Formula	Space group	Functional	Theoretical band-gap energy [eV]
PbZnTe2	P3m1	HSE06+D3	0.72